Computed values

- cubic ordered In0.75Ga0.25P in P-43m: RPBE energy relative to the composition-weighted average of InP and GaP in their F-43m forms 14.35 meV per atom